DFT results

optB88-vdW//rev-vdW-DF2 run on surface reaction SiBrI_ads → SiI_ads + Br_ads on C54-type TiSi₂(131) terminated by both Si and Ti atoms (axis convention a < b < c) (remark: not checked against measurements; a bond is so stretched that an adsorbate may be little more than its pieces) finished: Δ_rE for separately adsorbed species = -0.56 eV
ωB97M-V/SMD//B3LYP-D4 run on oxidative attack of aqueous HO₂⁻ on the Ge–Si bond of the Ge(SiH₃)F₂–SiH₃ cluster model of SiGe, with 3 more explicit water molecules and 1 mol dm⁻³ etchant, oxidation in more than one step, not the most favourable route found (remark: this method missed its lab check; rough, as a constrained structure stands in for a saddle; ωB97M-V's barriers for Ge and SiGe are far above those from measured etch rates) finished: ΔG‡ at 25 °C (maximum rise in G from the reactants or any prior minimum) = 57.0 kJ mol⁻¹